{"compound": "Sc6SnGe2Te3", "space_group": "C2/m", "method": "DFT (r2SCAN)", "bulk modulus [GPa]": 68}
{"compound": "Pt3TeS8", "space_group": "R-3m", "method": "r²SCAN+rVV10", "bulk modulus [GPa]": 40}